DFT results

Within DD-PBE0 on HSE06 geometries, Ti_Ga in wurtzite GaN (charge 0, spin 1/2, about Cs symmetry, nucleus: Ga with 4 N at 1.94 to 1.96 Å, 3.23 Å from the atom with the most spin, mean of 2 alike) (remark: the sign means little, as η is near 1) is found to have a ⁶⁹Ga quadrupole coupling constant of 2.87 MHz.